Computed values

Compound & Case & Theory & Remark & Result \\
\hline
amorphous Al$_{25}$O$_{62.5}$Si$_{12.5}$ & native oxygen interstitial, avg. over sites, E$_F$ = 0 at the VBM, O$_2$ molecule reference & hybrid DFT (HSE06) & this method failed its lab check; a learned potential made the glass; HSE06 spreads holes too much in silica & ΔE$_f$ (charge state +1) 0.02 eV; ΔE$_f$ (charge state 0) 1.11 eV; ΔE$_f$ (charge state -1) 3.55 eV; ΔE$_f$ (charge state -2) 5.52 eV \\
amorphous Ge$_{40}$S$_{21}$Te$_{21}$Se$_{18}$ & - & r²SCAN+rVV10 & a learned potential made the glass & high-frequency relative permittivity (ε$_∞$) 10.3; total static dielectric constant 18.9 \\